First-principles data

optPBE-vdW gives substitutional Cd on the Fe site (CdFe) in epsilon-FeSi in P213, no. 198 (1 in 32) a substitution energy of 3.6 eV.
LDA predicts that Rb2K2OBr2 in I4/mmm, no. 139 has a volume of 30 Å^3/atom.
r2SCAN predicts that a neutral Ba vacancy in Ba2PI in R-3m (28-atom cell) has a cell spin magnetic moment of 2 μ_B.
LDA predicts that a 2D slab of TiMn2S6 in C2/m, no. 12 (2 layers) has an electron work function of 6.1 eV.
HSE06 gives a (10-11) slab of Au3In3Sn in R-3, no. 148 (13.1 Å film) a calculated band gap of 0.0 eV.
r2SCAN predicts that a (010) slab of InSb2Se in P-1, no. 2 (14.0 Å film) has a γ_surf of 0.0 J m⁻².
PBEsol predicts that MnAu2Zn in Fm-3m, no. 225 has a magnetic moment of 1.0 μB/atom. As measured, MnAu2Zn (B2, Pm-3m) has a saturation moment per atom of 1.15 μB.
r2SCAN gives Pb substituting for Pt in Pt2Sn3 in P63/mmc (25% Pb) an a-axis lattice constant of 4.359 Å, a lattice constant c of 14.78 Å, a mean dopant–neighbour distance over the 8 closest atoms of 3.360 Å and a per-atom volume change ΔV/V0 of 12.65 %.
HSE06 predicts that neutral antisite P on the Nb sublattice (PNb) (site 2 of 5) in Ta3Nb5P8 in Cm, no. 8 (32-atom cell) has an electronic DOS in a window of about ±0.4 eV centered on the Fermi energy of 0.249 states/eV per atom.
PET-OMAD-S (machine-learned potential) predicts that a neutral Cu vacancy in CuTiGe in P63mc (36-atom cell, from the pure elements) has a formation energy of 0.5 eV.
HSE06 gives a (11-20) slab of Cu2SnP2 in P-3m1, no. 164 (3.8 Å film) an electronic DOS in a window of about ±0.2 eV centered on the Fermi energy of 0.477 states/eV per atom.
r2SCAN predicts that MgCdZn2O4 in Cmmm, no. 65 has an a-axis lattice constant of 6.217 Å, a lattice constant b of 8.736 Å and a lattice constant c of 3.080 Å.
r²SCAN+SOC gives a (010) slab of HfNb2P in Cmcm, no. 63 (14.7 Å film) a calculated band gap of 0.0 eV.
r2SCAN predicts that the (110) surface of K2Pd2CoS4 in Fmmm (5.3 Å film) has a mean NN distance of 2.440 Å, a slab thickness d between the centres of the outermost atoms of 5.951 Å and a shortest interatomic distance of 2.230 Å.
PET-MAD-S 1.6 (machine-learned potential) gives LiBaInCl6 in P312 a volume of 28 Å^3/atom.
BEEF-vdW predicts that substitutional Sn on the In site (SnIn) in Rh2InSi in P4/mmm, no. 123 (1 in 8) has an electronic DOS in a window of about ±0.4 eV centered on the Fermi energy of 0.365 states/eV per atom.
HSE06 gives a neutral Sr vacancy (VSr) in Sr2Ir4SnSb3 in P-4m2, no. 115 (30-atom cell) an electronic DOS in a window of about ±0.4 eV centered on the Fermi energy of 0.416 states/eV per atom.
PET-MAD-S 1.6+D3(BJ) (machine-learned potential) predicts that SrYSe2F in P4/nmm, no. 129 has a second-order elastic constant C44 of 3.64 GPa and a ν_VRH of 0.376.
r²SCAN+rVV10 gives substitutional Re on the Mo site (ReMo) in alpha-MoO3 (25% Re) (remark: doubtful) an a-axis lattice constant of 13.91 Å and a per-atom volume change ΔV/V0 of -1.684 %.
r²SCAN+D3(BJ)-ATM gives substitutional Si on the N site (SiN) (site 8 of 8) in YScN2 in R3m, no. 160 (1 in 24) (remark: doubtful: it includes the strain energy of another functional's geometry) a substitution energy of 6.5 eV.
r2SCAN predicts that a (110) slab of Ba3O in Cmme, no. 67 (6.0 Å film) has a mean NN distance of 2.841 Å, a slab thickness d between the centres of the outermost atoms of 4.962 Å and a shortest interatomic distance of 2.254 Å.
PBEsol predicts that a (100) film of CaAl2Se4 (about 7 Å thick (on the ordered crystal's own axes), with S for the outermost Se) has a mean NN distance of 2.408 Å, a height difference Δz between the highest and lowest atoms of 6.099 Å and a dNN between a substituted site and the rest of the film of 2.252 Å.
r2SCAN predicts that Ni3InSn2 in P6/mmm, no. 191 has an a-axis lattice constant of 5.277 Å and a lattice constant c of 4.229 Å.
r2SCAN predicts that neutral antisite Ru on the Al sublattice (RuAl) (next to 5 Al, 8 Ru and 1 W) in WRu5Al4 in P4/mmm, no. 123 (40-atom cell) has an electronic DOS in a window of about ±0.4 eV centered on the Fermi energy of 0.642 states/eV per atom.